{"compound": "K2Ca2AsP", "space_group": "P4mm", "method": "r²SCANh", "remark": "doubtful: it includes the strain energy of another functional's geometry", "energy of mixing from KCaAs and KCaP in the P4/nmm structure [meV/atom]": 1.467}